H3O⁺-mediated Si–N hydrolysis in the SiN_x cluster model Si(NH2)2(OH)-NH2 in aqueous acid, 3 further explicit waters, etchant at 1 mol/L, associative path; ωB97M-V/C-PCM//B3LYP-D4 (remark: this method missed its lab check; ωB97M-V's Si-N barriers are far below those from measured etch rates); Δ‡G at 25 °C (greatest increase from the reactants or any preceding local minimum) 28.8 kJ/mol; log10 of the reaction rate per bond in 1/s from the Eyring equation at 25 °C with 1 M etchant 7.8
substrate-free ZrO2 film 8 cation layers thick, cut parallel to the (110) plane of the tetragonal P42/nmc crystal, indexed on a 3.6 × 3.6 × 5.2 Å cell, bare; one-shot HSE06 on r2SCAN+rVV10 orbitals and geometries (remark: this method missed its lab check; it may have no barrier to the lower form; only metastable; the k-mesh can miss a band edge); ionisation energy I from bulk E_v (mean of top and bottom faces) 8.86 eV
SiH2Cl2 adsorbed on bare Si(100), with buckled dimers (p(2×2)), coverage 0.85 per nm², reacted: split into SiH2Cl (on Si) and Cl (on Si), 1 Si-Cl bond opened; r2SCAN+rVV10 (remark: this method missed its lab check; other products may be lower); energy of reactive adsorption from the gas phase, negative for exothermic adsorption -2.38 eV
Ru [P63/mmc], free-standing 0.21 nm thick (0001) film, 1 atomic layer, 300 K, current along [11-20]; RPBE on rescaled r2SCAN geometries (remark: not checked against measurements); ballistic electrical conductance per unit width with a rigid -0.2 eV shift of the Fermi level 9.47 G₀/nm; ballistic electrical conductance per unit width with a rigid -0.1 eV shift of the Fermi level 9.26 G₀/nm; ballistic electrical conductance per unit width with a rigid +0.1 eV shift of the Fermi level 8.70 G₀/nm; ballistic electrical conductance per unit width with a rigid +0.2 eV shift of the Fermi level 8.68 G₀/nm
hydrogenated amorphous silicon carbon nitride (SiCN:H) with 39 at.% H (model composition Si36N22C28H54), reaction Si-C + H2O → Si-OH + H-C of one molecule with one Si-C bond, at one 1.89 Å bond picked as typical, with the attacked Si bonded to 3 N and 1 C, and the leaving C to 2 H and 2 Si at angles of 107°, 110° and 115° to the bond; r2SCAN on r2SCAN+rVV10 geometries (remark: the same calculation in r2SCAN+rVV10 missed its lab check on reaction energies; the glass is a bond-switching model); reaction energy ΔE referenced to the isolated molecule and the bare glass, negative if favorable 0.33 eV
initially bare TiN(100), then modified (added O: 2.8 per nm²), recoil ejection of TiO from the surface, kick along the outward normal to the group TiO as a whole, which has 5 Ti-N bonds to the surface and whose Ti lies 1.65 Å below the highest atom, 0.71 nm² cell at 0 K, one trajectory after a recoil of 7.482 eV; r2SCAN molecular dynamics; magnetization integrated over the atomic spheres of the TiO at 12.71 fs 0.00 μB; magnetization integrated over the atomic spheres of the TiO at 23.52 fs 0.48 μB; magnetization integrated over the atomic spheres of the TiO at 39.5 fs 0.79 μB; magnetization integrated over the atomic spheres of the TiO at 59.15 fs 0.96 μB; magnetization integrated over the atomic spheres of the TiO at 90.02 fs 1.08 μB; magnetization integrated over the atomic spheres of the TiO at 132.13 fs 1.11 μB
dissociation of CH3CH* into CH2CH* and H* on the Si-terminated TiSi(210) surface (lattice parameters b < c < a); optB88-vdW//rev-vdW-DF2 (remark: the same calculation in rev-vdW-DF2 missed its lab check); forward barrier E_a,fwd, referenced to the adsorbed reactant 0.66 eV
reaction Rh(acac)(CO)* → Rh(CO)* + acac* on Al/Rh-terminated RhAl(110), acac: acetylacetonate; RPBE//rev-vdW-DF2 (remark: this method puts whole depositions too far uphill); reaction energy relative to isolated adsorbed species, without coadsorbate interactions 0.38 eV
gas-phase fragmentation of IrCl3(OH)⁺ to Cl⁺ and neutral IrCl2(OH); ωB97M-V//ωB97X-D3(BJ) (remark: not checked against measurements; a ground state's spin is unsure); dissociation energy D_0 5.83 eV
rutile phase of TiO2, (101) film at +0.5% biaxial strain, space group P1, the ideal rutile cell's axes; r2SCAN+rVV10 (remark: not checked against measurements; its symmetry isn't settled); lattice parameter a 4.596 angstrom; unit cell parameter b 4.607 angstrom; unit-cell dimension c 2.947 angstrom; formula-unit volume 31.20 Å³; maximum angular distortion of the unit cell from 90° 0.4 °
*CH3CHC(O)CCHCHC + *O → *CH3CC(O)CCHCHC + *OH on Ir(111); optB88-vdW//rev-vdW-DF2 (remark: not checked against measurements); reaction energy relative to isolated adsorbed species, without coadsorbate interactions 0.33 eV
a-SiOₓ with x = 1.75 and one extra Cu atom, charge 0, mean over cells' lowest sites; DD-PBE0 on r2SCAN geometries (remark: not checked against measurements; the glass is a bond-switching model); solution energy relative to an isolated Cu atom 0.08 eV